ZrSi in Cmcm, interstitial N; LAK + defect scattering theory (remark: not checked against measurements; another form has nearly the same energy); isotropic average of the dilute-limit defect resistivity per at.% 46.9 μΩ cm per at.%